First-principles data

formula; space group; system; theory; remark; formation energy from the elements [eV atom⁻¹]
TaV2W2Si10 (tantalum vanadium tungsten silicide); I4/mmm, no. 139; -; optPBE-vdW; doubtful: it includes the strain energy of another functional's geometry; -0.24
γ-Na2UF6; -; -; r²SCAN; -; -3.61
SrMg2Pd; Cmcm; -; BEEF-vdW; -; -0.46
Ta-Al-Co-Mo compound TaAlCo4Mo2; P-4m2, no. 115; -; RPA@r2SCAN; -; 0.09
MoW2S4Se2; P-3m1, no. 164; -; PET-MAD-S 1.6 (machine-learned potential); doubtful: it includes the strain energy of another functional's geometry; -0.58
Nb-V-Cr-Co compound Nb3VCr2Co2; Cmmm, no. 65; -; PBEsol; -; -0.06
U2NiCdSn2; P-6m2; -; PET-OMat-S (machine-learned potential); -; -0.03
CuPb4S2Te3; I4mm; -; r²SCAN; doubtful: it includes the strain energy of another functional's geometry; -0.32
Hf3Ti3CN2; P31m, no. 157; -; r2SCAN+D3(BJ)-ATM; -; -1.17
BaHfSe3 (barium hafnium selenide); Amm2, no. 38; -; HSE06; -; -1.79
Cs2RbCoO6 (cesium rubidium cobalt oxide); Fm-3m, no. 225; -; PBEsol; -; -0.76
In4Si3GeO14; R-3m; -; PBEsol; -; -2.16
Ta2SnSe4 (tantalum tin selenide); Imm2, no. 44; -; PBEsol; -; -0.73
Ag2SbInTe4; C2, no. 5; -; HSE06; -; -0.19
RhGe4 (rhodium germanide); P3_121, no. 152; -; PET-OMat-S (machine-learned potential); -; -0.18
SnSi5C6; P-4m2, no. 115; -; PBEsol; -; -0.04
Ni-Pt compound Ni7Pt2; P-31m, no. 162; -; LDA; doubtful: it includes the strain energy of another functional's geometry; 0.03
Ba2CdN2 (barium cadmium nitride); I4/mmm, no. 139; -; r²SCAN; doubtful; -0.46
NaLuTe2 (sodium lutetium telluride); P3m1, no. 156; P3m1 order with 38% unlike pairs; PBEsol; -; -1.08
MoPt3Ni; C2/c; -; r²SCAN; -; -0.24
ScCoAlGa; Cmc21; -; PET-OMat-S (machine-learned potential); -; -0.54
TiAgB (titanium silver boride); P-3m1, no. 164; -; HSE06; doubtful: it includes the strain energy of another functional's geometry; -0.53
Ba2Sc2O5; P4/mmm; -; HSE06; -; -3.28
Sn6Ge7Si3; Pm, no. 6; -; GAM; doubtful: it includes the strain energy of another functional's geometry; 0.16